DFT results

Formula	Case	Method	Remark	avg. ΔBE(O 1s) (4 sites bonded to 1 In + 1 Ga + 2 Zn, vs. mean O BE of the defect-free film) [eV]	ΔEB(O 1s) averaged over the 4 sites with a first coordination shell of 1 In and 2 Zn, measured from the mean O value in the film without defects [eV]	Mean Zn 2p core-level binding-energy shift over 16 sites (relative to the Zn mean in the defect-free film) [eV]	Zn 2p chemical shift with respect to the average Zn 2p binding energy in the defect-free film, lowest of 16 sites [eV]	XPS binding-energy shift of Zn 2p from the zinc average in the defect-free film (highest value among 16 sites) [eV]	1σ spread of the Zn 2p core-level binding-energy shift over 16 sites [eV]
reduced-density amorphous InGaZnO4 (ρ = 4.75 g cm⁻³)	random atom, defect-free	LAK ΔSCF on r2SCAN geometries	not checked against measurements; a learned potential made the glass	0.15	-0.43	0.00	-0.62	0.75	0.43